Calculated properties

Calculations on (NOF₂)(BF₄) (P1, No. 1) with the Bethe-Salpeter equation for an X-ray absorption spectrum (on r²SCAN's bands) yield an O K-edge XANES first-peak cross section (BSE) of 5.09 Mb. Measurements on SiS2 (orthorhombic, Ibam) find a density of 2.02 g/cm³. Calculations on SiS₂ (I-42d, No. 122) with HSE06 yield a calculated smallest direct gap of 4.01 eV, a density of 1.14 g/cm³ and a signed distance to the hull of all other phases (positive above) of 20 meV atom⁻¹. With r2SCAN, we obtain for MgBeAl₃B₇ (P-6m2, No. 187) a B_0 of 174 GPa. Calculations on CuNb₃O₈ (Ibam, No. 72) (temperature: 300) with r2SCAN yield a lattice contribution to the c-axis thermal conductivity at 300 K from Boltzmann transport theory at the r2SCAN level of 2.51 W/m·K.